Simulation summary

[r2SCAN+D3(BJ)] AuCuSn2 (P-3m1), +3.6% [0001] uniaxial strain, lateral dimensions fixed: DOS within ~0.2 eV of E_F = 0.320 states/eV per atom, average band velocity magnitude at E_F = 11.80 10⁵ m/s